| Compound | Symmetry | Theory | Result | measured |
|---|---|---|---|---|
| δ-Al3Ni2 | P-3m1 | DFT-PBE | a 4.031 Å; cell parameter along the c axis 4.930 Å | a = 4.04 Å (δ, hP5) |
| ordered Sn0.5GeSi1.5N4 | C2 | DFT-PBEsol | a 9.480 Å; b-axis length 6.801 Å; cell parameter along the c axis 6.641 Å | - |